First-principles data

| Crystal | Symmetry | Method | Result |
|---|---|---|---|
| Ba2CN2Cl2 | No. 12 | r²SCAN+rVV10 shifted to the HSE06 gap | b-axis refractive index at 589 nm 1.71; principal refractive index at 589 nm (axis inclined 25° to c) 1.71; refractive index at 589 nm in a direction 17° from the a axis 1.95 |
| Cr2Ag2GeS6 | No. 12 | r²SCAN shifted to the HSE06 gap | n(589 nm) nearly ⊥ ab 2.87; b-axis refractive index at 589 nm 3.10; refractive index at 589 nm in a direction 3° from the a axis 3.18 |
| TiPrCsS4 | No. 11 | r²SCAN+rVV10 shifted to the HSE06 gap | RI (λ = 589 nm, ⊥ ab plane) 2.34; b-axis refractive index at 589 nm 2.39; refractive index along the a axis at 589 nm 2.48 |
| C12H13NO3S | No. 4 | r²SCAN+rVV10 shifted to the HSE06 gap | refractive index at 589 nm in a direction 22° from the a axis 1.71; b-axis refractive index at 589 nm 1.74; principal refractive index at 589 nm (axis inclined 18° to c) 1.79 |
| CuPb2Li2B4O10 | No. 15 | r²SCAN shifted to the HSE06 gap | n(589 nm) nearly ⊥ bc 1.76; b-axis refractive index at 589 nm 1.82; principal refractive index at 589 nm (axis inclined 7° to c) 1.83 |
| ErHP4O12 | No. 14 | r²SCAN shifted to the HSE06 gap | b-axis refractive index at 589 nm 1.58; refractive index at 589 nm in a direction 42° from the a axis 1.59; principal refractive index at 589 nm (axis inclined 31° to c) 1.60 |
| C10H16ClNO4 | No. 11 | r²SCAN+rVV10 shifted to the HSE06 gap | principal refractive index at 589 nm (axis inclined 39° to c) 1.57; b-axis refractive index at 589 nm 1.73; refractive index at 589 nm in a direction 46° from the a axis 1.77 |
| Rb2BrF | P4/nmm | r²SCAN+rVV10 shifted to the HSE06 gap | index of refraction at 589 nm for light polarized perpendicular to the c-axis 1.57; refractive index n in the crystallographic c direction at λ = 589 nm 1.56 |
| K2Mg(H2P2O7)2·2H2O | No. 2 | r²SCAN shifted to the HSE06 gap | refractive index at 589 nm in a direction 46° from the a axis 1.49; 589 nm refractive index along an indicatrix axis inclined at 50° to b 1.51; principal refractive index at 589 nm (axis inclined 25° to c) 1.54 |
| Na4V2O7 | C2/m | r²SCAN shifted to the HSE06 gap | principal refractive index at 589 nm (axis inclined 37° to c) 1.76; b-axis refractive index at 589 nm 1.87; refractive index at 589 nm in a direction 29° from the a axis 1.88 |
| Ba2B5O9Cl | No. 34 | r²SCAN shifted to the HSE06 gap | refractive index along the a axis at 589 nm 1.66; b-axis refractive index at 589 nm 1.65; refractive index n in the crystallographic c direction at λ = 589 nm 1.66 |
| Bi2ErO4I | No. 123 | r²SCAN shifted to the HSE06 gap | index of refraction at 589 nm for light polarized perpendicular to the c-axis 2.58; refractive index n in the crystallographic c direction at λ = 589 nm 2.49 |